Formula; Symmetry; Case; Method; Volume [Å³/atom]
CIF3; Cmc21; -1.5% biaxial strain in the (010) plane; r2SCAN+D3(BJ); 18.9